Relaxed structures from a DFT study of interstitial Cr in YAl3N4 (Cm)

They can include metastable forms and reference structures, such as a clean host or a free molecule. Learned potentials proposed many of the starting structures, and made any amorphous part.

A periodic cell (Al27CrN36Y9, charge +4, net moment 2 μB), relaxed in DD-RSH-CAM with forces of up to 0.11 eV/Å left:
73
Lattice="0 -9.8123 0 9.1326 0 5.0285 -8.6343 -4.9061 5.0669" pbc="T T T"
N -0.165 -1.637 1.212
N 0.124 -8.139 1.41
N 0.132 -4.946 1.424
Al 1.889 -8.201 2.017
Al 1.9 -4.879 2.026
Al 1.505 -1.634 1.991
Al -1.293 -8.212 2.535
Al -1.294 -4.877 2.538
Al -1.394 -11.45 2.552
Al -3.4 -6.545 2.56
N 5.041 -8.133 3.42
N 5.036 -4.945 3.42
N -1.21 -9.808 3.514
N -1.658 -6.544 3.5
N -1.206 -3.281 3.515
N 5.04 -1.633 3.504
N 1.274 -1.633 3.849
N -4.642 -9.793 3.9
N 1.451 -8.23 3.922
N -4.726 -6.542 3.907
N 1.476 -4.849 3.937
N -4.639 -3.29 3.904
Al -5.635 -8.226 4.209
Al -5.634 -4.858 4.205
Al -5.469 -11.448 4.404
Al 0.43 -9.834 4.448
Al 0.436 -3.251 4.449
Al 6.535 -8.026 4.618
Al 6.539 -5.054 4.611
Cr 1.154 -6.539 4.712
Al 6.602 -1.634 4.76
Y 3.271 -1.651 4.857
Y 3.502 -8.268 4.959
Y 3.537 -4.856 5.002
Y -8.486 -14.649 5.081
Y -8.433 -11.444 5.102
Y -2.745 -9.704 5.064
Y -8.489 -8.253 5.087
Y -2.741 -3.377 5.066
Al -1.635 -6.542 5.361
N 2.588 -6.563 5.789
N -6.151 -8.092 6.21
Y -4.431 -6.539 6.194
N -6.155 -4.99 6.206
N -2.472 -11.446 6.287
N 3.422 -9.889 6.275
N -2.339 -7.958 6.31
N -2.338 -5.124 6.308
N 3.425 -3.211 6.284
N 0.194 -9.864 6.432
N 0.047 -6.542 6.361
N 0.194 -3.219 6.433
N -5.747 -11.448 6.504
N 6.054 -8.17 6.522
N 6.049 -4.916 6.518
N 6.058 -1.636 6.587
Al -0.79 -11.447 7.082
Al 5.078 -9.845 7.113
Al -0.557 -8.272 7.101
Al -0.556 -4.813 7.101
Al 5.082 -3.236 7.119
Al 1.934 -9.888 7.361
Al 1.812 -6.548 7.401
Al 1.932 -3.204 7.361
Al -3.88 -11.447 7.461
Al -2.964 -8.215 8.007
Al -2.96 -4.865 8.007
N 1.891 -4.901 8.246
N 1.888 -8.193 8.253
N 2.063 -11.453 8.419
N -1.189 -11.447 9.026
N -1.345 -8.22 8.984
N -1.345 -4.863 8.984

A periodic cell (Al27CrN36Y9, charge -2), relaxed in DD-RSH-CAM with forces of up to 0.14 eV/Å left:
73
Lattice="0 -9.8123 0 9.1326 0 5.0285 -8.6343 -4.9061 5.0669" pbc="T T T"
N 0.047 -8.266 1.438
N 0.249 -4.981 1.369
N 0.252 -1.659 1.381
N 2.877 -6.654 2.351
Al 1.805 -4.959 2.394
N 2.814 -3.318 2.378
Al 1.778 -1.687 2.446
Al 1.559 -8.41 2.477
Al -1.408 -8.2 2.548
Al -1.284 -4.928 2.471
Al -1.285 -1.635 2.488
N 2.818 -9.86 2.645
Al 4.74 -9.821 2.688
Al 4.879 -6.563 2.717
Al 4.703 -3.285 2.673
Al -5.433 -8.041 3.271
N -1.256 -3.299 3.43
N -1.366 -6.532 3.504
N -1.402 -9.855 3.551
N -4.622 -9.662 3.557
N 5.06 -8.192 3.601
N 5.013 -4.922 3.589
N -4.534 -3.148 3.631
N 5.02 -1.658 3.569
N -4.608 -6.428 3.654
Al -5.526 -11.323 3.796
Al -5.548 -4.737 3.941
N 1.032 -11.466 4.196
N 0.976 -8.203 4.216
N 1.104 -4.968 4.165
Al 6.595 -4.904 4.52
Al 6.581 -1.629 4.512
Al 0.167 -9.849 4.637
Al 6.612 -8.174 4.557
Al 0.196 -6.553 4.592
Al 0.277 -3.311 4.566
Y 3.187 -8.153 4.723
Y 3.204 -1.573 4.807
Y 3.238 -4.91 4.873
Y -2.758 -13.068 5.063
Y -8.252 -11.553 5.086
Y -3.015 -9.861 5.105
Y -8.345 -8.215 5.07
Y -2.917 -6.544 5.091
Y -8.287 -4.923 5.053
Cr -5.437 -12.59 5.87
N 3.387 -9.727 6.174
N 3.41 -6.607 6.246
N 3.423 -3.24 6.166
N -2.5 -11.457 6.444
N -2.642 -8.21 6.403
N -2.603 -4.903 6.419
N 6.175 -4.861 6.422
N 6.175 -1.6 6.419
N -0.02 -9.784 6.543
N 6.126 -8.132 6.463
N -0.054 -6.54 6.514
N -0.007 -3.285 6.491
Al 5.185 -9.79 6.833
Al 5.202 -6.436 6.888
Al 5.177 -3.216 6.886
Al -0.802 -11.444 7.188
Al 1.768 -9.766 7.189
Al -0.916 -8.177 7.153
Al 1.746 -6.486 7.199
Al -0.878 -4.895 7.172
Al 1.814 -3.239 7.183
N 1.907 -11.388 8.071
N 1.932 -4.871 8.087
N 1.907 -8.119 8.181
N -1.134 -11.445 9.089
N -1.167 -8.175 9.065
N -1.157 -4.903 9.067

A periodic cell (Al27CrN36Y9, charge -2, net moment 4 μB), relaxed in DD-RSH-CAM with forces of up to 0.11 eV/Å left:
73
Lattice="0 -9.8123 0 9.1326 0 5.0285 -8.6343 -4.9061 5.0669" pbc="T T T"
N 0.27 -4.933 1.37
N 0.262 -1.589 1.359
N 0.099 -8.172 1.465
Al 1.801 -4.924 2.433
N 2.805 -3.255 2.392
Al 1.792 -1.59 2.421
Al -1.401 -8.171 2.545
Al -1.267 -4.908 2.46
Al -1.27 -1.609 2.459
N 2.8 -9.691 2.552
Al 1.496 -8.171 2.64
N 2.802 -6.637 2.556
Al 4.763 -9.785 2.702
Al 4.768 -6.55 2.708
Al 4.692 -3.266 2.678
N -1.22 -3.26 3.399
N -1.389 -9.834 3.528
N -1.381 -6.5 3.521
N -4.458 -3.248 3.525
N -4.609 -9.754 3.573
N 5.056 -8.168 3.611
N -4.584 -6.54 3.597
N 5.007 -4.906 3.576
N 5.016 -1.619 3.564
Al -5.488 -11.465 3.862
Al -5.486 -4.847 3.858
N 1.062 -11.407 4.184
N 1.073 -4.925 4.195
N 0.936 -8.168 4.352
Al 6.613 -8.165 4.549
Al 6.6 -4.905 4.492
Al 6.601 -1.612 4.49
Al 0.292 -3.262 4.555
Al 0.152 -9.834 4.656
Al 0.158 -6.5 4.65
Y 3.196 -8.175 4.755
Y 3.216 -1.59 4.829
Y 3.224 -4.971 4.862
Y -2.731 -3.262 4.992
Y -8.259 -11.485 5.069
Y -2.994 -9.823 5.09
Y -8.317 -8.173 5.069
Y -2.966 -6.521 5.099
Y -8.251 -4.849 5.062
Cr -5.481 -13.066 6.009
N 3.423 -3.267 6.12
N 3.403 -9.737 6.22
N 3.419 -6.647 6.266
N -2.61 -11.469 6.415
N -2.644 -8.18 6.412
N -2.612 -4.866 6.414
N 6.206 -4.891 6.384
N 6.202 -1.624 6.384
N 6.146 -8.166 6.457
N -0.027 -3.26 6.474
N -0.062 -9.818 6.556
N -0.074 -6.518 6.552
Al 5.204 -3.257 6.808
Al 5.219 -9.859 6.855
Al 5.244 -6.469 6.872
Al -0.882 -11.458 7.174
Al 1.747 -9.827 7.207
Al -0.919 -8.173 7.164
Al 1.73 -6.516 7.21
Al -0.885 -4.87 7.173
Al 1.815 -3.26 7.165
N 1.944 -11.446 8.083
Al 3.699 -8.135 8.135
N 1.944 -4.892 8.07
N 1.89 -8.168 8.154
N -1.141 -11.446 9.07
N -1.158 -8.166 9.068
N -1.137 -4.882 9.068

A periodic cell (Al27CrN36Y9, charge -3, net moment 1 μB), relaxed in DD-RSH-CAM with forces of up to 0.19 eV/Å left:
73
Lattice="0 -9.8123 0 9.1326 0 5.0285 -8.6343 -4.9061 5.0669" pbc="T T T"
N 0.247 -4.957 1.383
N 0.238 -1.634 1.383
N 0.03 -8.203 1.485
N 2.808 -6.698 2.424
Al 1.794 -4.965 2.411
Al 1.775 -1.657 2.428
N 2.79 -9.785 2.508
Al 1.548 -8.271 2.52
Al -1.298 -4.941 2.461
Al -1.299 -1.612 2.472
Al -1.44 -8.18 2.554
N 2.819 -3.305 2.558
Al 4.737 -9.81 2.675
Al 4.812 -6.573 2.711
Al 4.724 -3.281 2.682
N -1.246 -3.286 3.401
N -4.585 -9.697 3.508
N -4.597 -6.488 3.542
N -1.408 -6.517 3.548
N -1.421 -9.847 3.552
N 5.06 -8.198 3.585
N 5.036 -4.932 3.568
N 5.032 -1.636 3.563
N -4.537 -3.178 3.71
Al -5.524 -11.28 3.751
Al -5.49 -8.106 3.789
Al -5.472 -4.861 3.83
N 1.03 -11.434 4.187
N 1.055 -4.962 4.172
N 0.952 -8.195 4.26
Al 6.625 -8.179 4.535
Al 6.607 -4.911 4.52
Al 0.288 -3.291 4.547
Al 6.599 -1.625 4.518
Al 0.149 -9.836 4.635
Al 0.168 -6.546 4.629
Y 3.175 -8.151 4.718
Y 3.213 -4.853 4.796
Y 3.201 -1.618 4.79
Y -8.237 -11.531 5.083
Y -3.028 -9.848 5.105
Y -8.309 -8.197 5.067
Y -2.998 -6.537 5.109
Y -8.227 -4.859 5.092
Y -2.665 -3.302 5.061
Cr -5.358 -12.67 5.758
N 3.378 -9.768 6.102
N 3.382 -6.534 6.104
N 3.436 -3.246 6.204
N -2.555 -11.481 6.424
N -2.622 -8.198 6.411
N 6.127 -8.144 6.41
N -2.566 -4.916 6.44
N 6.157 -4.883 6.42
N 6.161 -1.609 6.422
N -0.033 -9.8 6.541
N -0.02 -6.539 6.545
N -0.008 -3.283 6.487
Al 5.14 -9.757 6.796
Al 5.132 -6.517 6.817
Al 5.18 -3.232 6.906
Al -0.829 -11.443 7.182
Al 1.796 -9.753 7.156
Al -0.893 -8.173 7.16
Al 1.818 -6.524 7.179
Al -0.846 -4.914 7.195
Al 1.823 -3.246 7.214
N 1.918 -11.379 8.048
N 1.936 -8.143 8.133
N 1.969 -4.9 8.101
N -1.128 -11.452 9.075
N -1.162 -8.175 9.066
N -1.111 -4.903 9.092

A periodic cell (Al27CrN36Y9, charge -3, net moment 3 μB), relaxed in DD-RSH-CAM with forces of up to 0.14 eV/Å left:
73
Lattice="0 -9.8123 0 9.1326 0 5.0285 -8.6343 -4.9061 5.0669" pbc="T T T"
N 0.243 -4.938 1.359
N 0.241 -1.603 1.361
N 0.086 -8.184 1.466
Al 1.778 -4.93 2.415
Al 1.772 -1.614 2.419
Al -1.431 -8.171 2.538
N 2.801 -6.635 2.536
Al -1.297 -4.92 2.455
N 2.815 -3.265 2.538
Al -1.299 -1.606 2.457
N 2.789 -9.703 2.559
Al 1.483 -8.197 2.644
Al 4.776 -9.783 2.694
Al 4.782 -6.551 2.697
Al 4.725 -3.261 2.666
N -1.251 -3.264 3.401
N -1.395 -9.83 3.533
N -1.394 -6.51 3.527
N 5.046 -4.906 3.538
N -4.443 -3.252 3.495
N 5.041 -1.615 3.538
N -4.611 -9.803 3.58
N 5.056 -8.168 3.594
N -4.606 -6.516 3.579
Al -5.484 -8.159 3.783
Al -5.481 -11.496 3.862
Al -5.482 -4.822 3.865
N 1.03 -11.408 4.173
N 1.032 -4.926 4.168
N 0.928 -8.171 4.349
Al 6.611 -8.168 4.545
Al 6.609 -4.91 4.495
Al 0.271 -3.263 4.547
Al 6.607 -1.606 4.493
Al 0.151 -9.834 4.664
Al 0.156 -6.503 4.651
Y 3.189 -8.157 4.758
Y 3.211 -4.901 4.757
Y 3.207 -1.613 4.76
Y -2.752 -3.262 4.994
Y -8.242 -11.498 5.063
Y -2.985 -9.824 5.098
Y -8.302 -8.176 5.058
Y -2.977 -6.515 5.094
Y -8.243 -4.86 5.057
Cr -5.478 -13.062 6.025
N 3.39 -9.792 6.129
N 3.395 -6.532 6.131
N 3.418 -3.257 6.109
N -2.581 -11.469 6.411
N -2.611 -8.17 6.397
N 6.126 -8.167 6.434
N -2.584 -4.869 6.41
N 6.189 -4.915 6.379
N 6.189 -1.601 6.379
N -0.008 -3.259 6.476
N -0.032 -9.814 6.565
N -0.031 -6.517 6.554
Al 5.133 -9.809 6.846
Al 5.137 -6.517 6.846
Al 5.2 -3.256 6.775
Al -0.852 -11.453 7.174
Al 1.824 -9.806 7.191
Al -0.882 -8.162 7.161
Al 1.824 -6.52 7.185
Al -0.853 -4.879 7.17
Al 1.836 -3.257 7.16
N 1.955 -11.438 8.086
N 1.939 -8.16 8.126
N 1.956 -4.887 8.077
N -1.127 -11.453 9.071
N -1.153 -8.163 9.06
N -1.126 -4.876 9.065

A periodic cell (Al27CrN36Y9, charge -4), relaxed in DD-RSH-CAM with forces of up to 0.15 eV/Å left:
73
Lattice="0 -9.8123 0 9.1326 0 5.0285 -8.6343 -4.9061 5.0669" pbc="T T T"
N -0.104 -8.371 1.439
N 0.215 -5.02 1.396
N 0.238 -1.717 1.391
Al 1.496 -8.524 2.362
N 2.982 -6.538 2.444
Al 1.794 -4.955 2.375
N 2.827 -3.323 2.397
Al -1.319 -4.942 2.489
Al -1.317 -1.661 2.506
Al 1.747 -1.73 2.476
Al 4.726 -9.821 2.64
Al -1.49 -8.216 2.564
N 2.789 -9.93 2.726
Al 4.734 -3.282 2.667
Al -5.418 -8.048 3.374
N -4.61 -9.657 3.545
N -1.408 -6.548 3.527
N -1.325 -3.318 3.462
N -4.54 -12.825 3.616
N -1.44 -9.879 3.566
N 5.097 -8.208 3.583
N -4.63 -6.426 3.61
N 5.081 -4.918 3.561
N 5.026 -1.659 3.56
Al -5.603 -11.27 3.848
N 0.95 -8.212 4.137
N 1.064 -4.969 4.148
Al -5.526 -4.604 4.119
N 0.987 -11.496 4.213
Al 6.635 -4.924 4.526
Al 6.589 -1.629 4.502
Al 0.149 -9.849 4.618
Al 6.645 -8.182 4.56
Y 3.164 -8.136 4.619
Al 0.183 -6.568 4.579
Al 0.217 -3.333 4.592
Y 3.235 -4.89 4.761
Y 3.188 -1.56 4.791
Y -8.288 -4.956 5.046
Y -2.864 -13.096 5.147
Y -8.141 -11.641 5.136
Y -3.027 -9.884 5.125
Y -8.336 -8.281 5.072
Y -2.98 -6.504 5.087
Cr -5.523 -12.388 5.973
N 3.381 -9.696 6.12
N 3.384 -6.562 6.133
N 3.434 -3.26 6.12
N -2.376 -11.448 6.437
N -2.627 -8.192 6.378
N 6.077 -8.123 6.444
N 6.16 -4.858 6.42
N 6.168 -1.592 6.397
N 0.009 -9.748 6.524
N 0.014 -6.55 6.519
N -2.516 -4.949 6.458
N 0.054 -3.316 6.517
Al 5.15 -9.776 6.813
Al 5.136 -6.429 6.852
Al 5.152 -3.194 6.891
Al -0.894 -8.162 7.139
Al -0.698 -11.449 7.21
Al 1.794 -9.726 7.16
Al 1.823 -6.456 7.2
Al -0.823 -4.91 7.182
Al 1.872 -3.246 7.195
Al -3.656 -11.481 7.754
N 1.876 -11.358 7.999
N 1.997 -4.859 8.134
N 1.937 -8.098 8.187
N -1.099 -11.459 9.098
N -1.144 -8.174 9.058
N -1.134 -4.923 9.07

A periodic cell (Al27CrN36Y9, charge -4, net moment 2 μB), relaxed in DD-RSH-CAM with forces of up to 0.10 eV/Å left:
73
Lattice="0 -9.8123 0 9.1326 0 5.0285 -8.6343 -4.9061 5.0669" pbc="T T T"
N 0.233 -4.926 1.367
N 0.229 -1.602 1.364
N 0.006 -8.17 1.503
Al 1.748 -4.917 2.426
Al 1.744 -1.607 2.422
N 2.756 -6.645 2.541
Al -1.318 -4.918 2.465
Al -1.318 -1.606 2.468
N 2.757 -9.688 2.559
Al -1.486 -8.167 2.561
Al 1.424 -8.176 2.639
N 2.81 -3.258 2.553
Al 4.795 -9.773 2.668
Al 4.801 -6.561 2.67
Al 4.731 -3.262 2.661
N -4.458 -3.265 3.422
N -1.283 -3.262 3.422
N -4.597 -9.792 3.522
N -4.596 -6.545 3.525
N 5.044 -4.916 3.524
N 5.043 -1.607 3.522
N -1.431 -9.834 3.554
N 5.063 -8.168 3.586
N -1.433 -6.499 3.555
Al -5.456 -8.168 3.771
Al -5.412 -11.503 3.892
Al -5.416 -4.835 3.894
N 1.002 -11.407 4.173
N 1.004 -4.926 4.172
N 0.897 -8.167 4.354
Al 6.63 -8.166 4.538
Al 6.619 -4.926 4.48
Al 6.617 -1.595 4.479
Al 0.245 -3.261 4.577
Al 0.125 -9.833 4.675
Y 3.174 -8.165 4.721
Al 0.127 -6.502 4.67
Y 3.193 -4.905 4.735
Y 3.189 -1.612 4.731
Y -2.846 -13.073 4.998
Y -8.213 -11.518 5.078
Y -3.04 -9.854 5.119
Y -8.313 -8.168 5.053
Y -3.039 -6.484 5.121
Y -8.205 -4.821 5.077
Cr -5.483 -13.059 6.066
N 3.384 -9.793 6.093
N 3.382 -6.541 6.091
N 3.412 -3.256 6.061
N -2.507 -11.479 6.433
N -2.603 -8.168 6.393
N 6.109 -8.167 6.404
N -2.515 -4.854 6.429
N 6.183 -4.919 6.35
N 6.184 -1.606 6.352
N 0.067 -3.261 6.514
N 0.005 -9.814 6.581
N -0.001 -6.517 6.576
Al 5.19 -3.262 6.735
Al 5.127 -9.808 6.808
Al 5.124 -6.526 6.809
Al -0.806 -11.464 7.182
Al 1.857 -9.807 7.205
Al -0.872 -8.166 7.151
Al 1.854 -6.525 7.201
Al -0.811 -4.867 7.182
Al 1.902 -3.26 7.211
N 2.012 -11.421 8.119
N 1.959 -8.165 8.145
N 2.008 -4.911 8.113
N -1.158 -8.165 9.049
N -1.098 -11.459 9.076
N -1.098 -4.873 9.077
